Calculated properties

compound  case  theory  remark  result
pristine GaAs(110)  etch step *AsH2 + *AsH → *As + AsH3(g) (AsH3 forming from AsH2 and a neighbouring AsH; once the site has reacted with 3 HBr), 1.35 nm² cell  rev-vdW-DF2//r2SCAN+rVV10  not checked against measurements; the initial surface may have a lower form; the product's form varies between like surfaces  reaction energy ΔE with the products at infinite separation 1.18 eV; E(adsorbed products) − E(reactants), before desorption 0.35 eV
hydrogenated a-C containing 36 atom % H (C96H54 supercell)  reaction C=C + HCl → C(Cl)-CH of one molecule with one C=C bond, mean over 3 typical bonds  r2SCAN+rVV10  this method missed its lab check on reaction energies; the glass is a bond-switching model  energy of the product minus that of the free molecule plus the empty glass 1.14 eV
the reaction AlCl3I* → AlCl2I* + Cl* on Al/Cu-terminated η2-CuAl(001) (axes b < c < a)  -  optB88-vdW//rev-vdW-DF2  this method puts whole depositions too far uphill  reaction energy with each species adsorbed separately -0.24 eV
reaction Al(N(CH3)2)(Me-amd)* → Al(Me-amd)* + N(CH3)2* on Al-terminated NiAl(100)  Me-amd: N,N'-dimethylacetamidinate  RPBE//rev-vdW-DF2  this method puts whole depositions too far uphill  reaction energy with each species adsorbed separately -0.31 eV